Crystal; Space group; Case; Functional; Remark; Result; measured
orthorhombic MoPt₂; Immm, orthorhombic; (100) biaxial strain, ε = +1.6%; DFT-HSE06; -; frequency of the lowest Γ-point optical mode (negative values denote imaginary frequencies) 105.5 cm-1; -
gamma-tungstic oxide; -; uniaxial [100] strain of -3%; DFT-HSE06; -; computed direct gap Eg,dir 3.109 eV; unstrained WO3 (P21/c): smallest direct gap = 3.5 eV (direct optical gap, photoelectrochemical)
TiSi3C4; P3m1; at 5 GPa; DFT (LDA); -; computed VBM–CBM gap 0.97 eV; -
orthorhombic ordered Al₀.₅In₀.₅P₀.₂₅As₀.₂₅Sb₀.₅; Fmm2, orthorhombic; -; DFT-r2SCAN; -; "directionally averaged hole effective mass (harmonic mean) 0.148 m_e; highest Gamma-point phonon wavenumber of the calculated cell 360.6 cm-1; mixing enthalpy with respect to I-42m In₄PAsSb₂ and I-42m Al₄PAsSb₂ 10.77 meV atom⁻¹"; -
Hf2CuH2; I4/mmm; -; DFT-PBEsol; -; computed VBM–CBM gap 0.00 eV; -
CsRb3Au2HCl; Pm; -; HISS; -; average electron effective mass 0.60 m_e; -
cubic ordered KMg₀.₅Zn₀.₅F₃; Fm-3m, cubic; -; PET-MAD-S 1.6 (machine-learned potential); -; V/N 12.9 A^3/atom; -
SrCu; R-3m; -3% uniaxial strain along [0001], other dimensions held; DFT-r2SCAN; -; computed VBM–CBM gap 0.00 eV; -
monoclinic ordered Al₂S₂Te₀.₅Se₀.₅; Cm, monoclinic; (100) biaxial strain, ε∥ = -4.5%, ε⊥ = 0; HSE06+D3(BJ); -; computed VBM–CBM gap 0.76 eV; -
tetragonal sodium indate; I-42d, tetragonal; -; r2SCAN+D3(BJ); doubtful: it relaxed to a cell whose proportions differ from the given one's by over 8%; heat of formation -1.74 eV per atom; -
cubic Ba₃GeO₅; P-43m, cubic; -; mBEEF; doubtful; directionally averaged hole effective mass (harmonic mean) 1.156 m_e; -
orthorhombic V₂Ni; Fmmm, orthorhombic; -; DFT-HSE06; -; frequency of the lowest Γ-point optical mode (negative values denote imaginary frequencies) 127.7 cm-1; -
orthorhombic VRuPtAu; Pmmm, orthorhombic; (100) biaxial strain, ε = -1.5%; DFT-PBEsol; -; V/N 14.3 A^3/atom; -
monoclinic ordered PbCdSe₀.₅Te₁.₅; Pm, monoclinic; -; SevenNet-0 (machine-learned potential); -; bulk modulus B0 25 GPa; -
monoclinic ordered Sc₂Se₁.₇₅S₁.₂₅; C2, monoclinic; -; DFT-PBEsol; -; "average nearest-neighbor distance around S (CN = 4) 2.573 angstrom; average nearest-neighbor distance around Se (CN = 4) 2.668 angstrom"; -
rhombohedral H₃SBr; R3m, rhombohedral; uniaxial [1-100] strain of +1.5%; PBEsol+D4; -; frequency of the lowest Γ-point optical mode (negative values denote imaginary frequencies) 115.3 cm-1; -